Calculated properties

Q: What does r²SCAN+rVV10//rev-vdW-DF2 give for Rh(cyclo[CCH2CH2CHCHCH2CH2CH])* on Rh(100) (remark: the same calculation in rev-vdW-DF2 missed its lab check)?
A: The reaction energy of formation from solid rhodium, gaseous CH4 and gaseous H2 is 7.24 eV.

Q: What does DFT-HSE06 give for interstitial O near the interface of amorphous SiO2 on amorphous InGaZnO4 (1.2 Å into the amorphous InGaZnO4 from interface 1, bonded to 1 In + 1 O at charge +2, bonded to 2 Ga + 1 In at charge -2, Fermi level at the VBM of amorphous InGaZnO4, against O2 molecules) (remark: one site in one model; not converged with the cell's size; not checked against measurements)?
A: The E_form(q = -2) is 5.23 eV.

Q: What does RPBE//rev-vdW-DF2 give for SiHCl2 adsorbate on Ni/Si-terminated NiSi(111) with a preadsorbed iPr-amd density of 1.3 nm⁻² (1.54 nm² cell, iPr-amd: N,N'-diisopropylacetamidinate) (remark: the same calculation in rev-vdW-DF2 missed its lab check on clean surfaces)?
A: The E_f [HCl(g)/SiH4(g)/H2(g) reference] is -1.24 eV.

Task: estimate the optB88-vdW//rev-vdW-DF2 result for CHCHCC on Ir(100) (remark: the same calculation in rev-vdW-DF2 missed its lab check).
Answer: formation energy relative to CH4(g) and H2(g) 3.78 eV

Task: estimate the DFT-r2SCAN result for an As vacancy near the Al2O3/cation-terminated In0.5Ga0.5As(001) interface (2.0 Å into the In0.5Ga0.5As from interface 1, the upper cation-terminated (001) face of In0.5Ga0.5As against Al2O3, at a site bonded to 2 Ga + 2 In, Fermi level at the VBM of In0.5Ga0.5As, against grey As) (remark: one site in one model; includes a wider rearrangement of the stack; not converged with the cell's size; not checked against measurements).
Answer: E_form(q = -3) 4.53 eV

Task: estimate the optB88-vdW//rev-vdW-DF2 result for HfH(NH)Cl(ads) on HfN(100) with Hf/N termination (remark: the same calculation in rev-vdW-DF2 missed its lab check).
Answer: formation energy relative to Hf(s), HCl(g), NH3(g) and H2(g) -4.49 eV

Q: What does HISS give for O_i point defect near the interface of a-HfO2 on a-InGa3Zn2O8 (4.1 Å into the amorphous HfO2 from interface 2, bonded to 2 Hf + 1 O at charge 0, bonded to 5 Hf at charge -2, Fermi level at the VBM of amorphous InGa3Zn2O8, against O2 molecules) (remark: one site in one model; not checked against measurements)?
A: The E_form(q = 0) is 1.28 eV.

Q: What does HISS give for an H interstitial near where Si3N4 meets the (1-100) face of GaN (3.4 Å into the amorphous Si3N4 from interface 2, bonded to 1 N at charge +1, bonded to 1 Si at charge -1, Fermi level at the VBM of GaN, against H2 molecules) (remark: one site in one model; not checked against measurements)?
A: The E_form(q = -1) is 4.37 eV.

Task: estimate the RPBE//rev-vdW-DF2 result for CH3CHCH adsorbed on Si-terminated CoSi2(111) precovered with 16.1 Si per nm² (1.12 nm² cell) (remark: the same calculation in rev-vdW-DF2 missed its lab check on clean surfaces).
Answer: formation energy relative to CH4(g) and H2(g) 2.99 eV and weakening of adsorption relative to the clean surface (positive if weaker) -0.22 eV

Q: What does HISS give for an H interstitial near where SiO2 meets the (1-100) face of GaN (0.9 Å into the amorphous SiO2 from interface 2, bonded to 1 O at charge +1, bonded to 1 Si at charge -1, Fermi level at the VBM of GaN, against H2 molecules) (remark: one site in one model; not checked against measurements)?
A: The E_form(q = +1) is -2.87 eV.

Task: estimate the RPBE//rev-vdW-DF2 result for CH2 adsorbed on Si-terminated MnP-type RhSi(011) (axes b < a < c) precovered with 15.2 Si per nm² (1.58 nm² cell) (remark: the same calculation in rev-vdW-DF2 missed its lab check on clean surfaces; an adsorbed state may be short-lived).
Answer: formation energy relative to CH4(g) and H2(g) 0.45 eV and weakening of adsorption relative to the clean surface (positive if weaker) -0.88 eV

Q: What does optB88-vdW//rev-vdW-DF2 give for AlCl4 adsorbed on the (10-11) facet of Ni2Al3 with Al as the terminating layer (remark: the same calculation in rev-vdW-DF2 missed its lab check; some starts fell apart, so it may be short-lived)?
A: The reaction energy of formation from solid aluminum, gaseous HCl and gaseous H2 is -7.26 eV.

Task: estimate the r²SCAN+rVV10//rev-vdW-DF2 result for SiH3SiH2 adsorbed on Ru(0001) precovered with 3.1 Me-amd per nm² (1.59 nm² cell, Me-amd: N,N'-dimethylacetamidinate) (remark: the same calculation in rev-vdW-DF2 missed its lab check on clean surfaces; an adsorbate has partly split).
Answer: formation energy relative to SiH4(g) and H2(g) -3.73 eV

Q: What does optB88-vdW//rev-vdW-DF2 give for a single H atom bound to the Si-terminated tetragonal WSi2(112) slab already carrying 4.8 F adatoms per nm² (1.24 nm² cell) (remark: the same calculation in rev-vdW-DF2 missed its lab check on clean surfaces)?
A: The energy of formation from H2(g) is -0.27 eV and the weakening of adsorption relative to the clean surface (positive if weaker) is 0.31 eV.

Task: estimate the DFT-HSE06 result for H_i point defect near the interface of a-HfO2 on a-SiO2 (1.8 Å into the amorphous HfO2 from interface 1, bonded to 1 O at charge +1, bonded to 2 Hf at charge -1, Fermi level at the VBM of amorphous HfO2, against H2 molecules) (remark: one site in one model; not checked against measurements).
Answer: E_form(q = -1) 4.62 eV

Q: What does optB88-vdW//rev-vdW-DF2 give for CH2OH adsorbed on Al-terminated D023-ZrAl3(110) (remark: the same calculation in rev-vdW-DF2 missed its lab check)?
A: The E_f [CH4(g)/H2O(g)/H2(g) reference] is 0.49 eV.